## hydrogen-passivated germanium (110) surface, reaction Si2Cl6(g) + H* → SiCl3* + SiHCl3(g) (exchange with a surface group; the two bonds swap partners) at a surface Ge atom, cell cross-section 1.36 nm² parallel to the surface
r2SCAN+rVV10 results
transition-state interatomic distance of the Si–Ge bond made in the reaction: 3.26 Å
transition-state interatomic distance of the Si–H bond made in the reaction: 1.48 Å
R(Si-Si) in the transition-state geometry, bond broken: 2.58 Å
R(Ge-H) in the transition-state geometry, bond broken: 2.65 Å
minimum possible magnitude of the imaginary frequency at the saddle point: 105 1/cm